Simulation summary

Task: estimate the r2SCAN+rVV10 result for AlCl3(ads) on bare monoclinic-phase ZrO2(001) (associative (non-dissociative) adsorption at 0.93 nm⁻²) (remark: the surface is metastable, as it has a lower form; at best metastable, as a reacted form is lower in r2SCAN+rVV10).
Answer: shortest bond from adsorbate Cl to surface Zr 2.59 Å, shortest bond from adsorbate Al to surface O 1.82 Å and maximum adsorption-induced Al–Cl bond length change 0.318 Å